{"formula": "hydroxylated α-cristobalite SiO2(101) (single silanols, 4.9 OH/nm²)", "case": "band of the Si-O stretch of OH bonded to Si (2 modes per cell) at the reacting site after the step O-MoCl4* + H2O → O-MoCl3(OH)* + HCl (earlier: MoCl5 binds at O-H and loses Cl as HCl), in-plane cell area of 1.6 nm²", "xc": "PBEsol", "remark": "not checked against measurements; the product may have lower forms", "infrared band strength per cell for out-of-plane polarisation [km/mol]": 19}